Simulation summary

r2SCAN run on YNi2Cu3 (space group P6/mmm) finished: elastic stiffness C11 = 218 GPa, elastic stiffness C12 = 103 GPa, elastic stiffness C13 = 91.7 GPa, elastic stiffness C33 = 262 GPa, elastic stiffness C44 = 62.3 GPa
r2SCAN run on Sc4PdPtCu2 (space group R-3m) finished: interband ε_2 averaged over 800–2500 nm = 24
r2SCAN run on Y2Ni3CuSi4 (space group P-4m2) finished: calculated E_g = 0.00 eV
r2SCAN run on Na2Zn2TeO6 (space group C2/m) finished: elastic stiffness C46 = -2.6 GPa
r2SCAN+U+rVV10 run on Cs2CrBr2Cl4 (space group Fmmm) finished: chromium site moment = 2.59 Bohr magnetons, bromine site moment = -0.20 Bohr magnetons
r2SCAN run on Au2In2Ga (space group P21/m) finished: CIELAB lightness = 87, a* = -1, CIELAB b* = -3, colour coordinate C* (CIELAB) = 3
r2SCAN run on PbEuZr2O6 (space group Imm2) finished: total magnetic moment per atom = 0.70 Bohr magnetons per atom
r2SCAN run on NaBiCd2O4 (space group I-4m2) finished: ⟨q_Bader⟩(Na) = 0.86 e, ⟨q_Bader⟩(Bi) = 1.84 e, ⟨q_Bader⟩(Cd) = 1.23 e, ⟨q_Bader⟩(O) = -1.29 e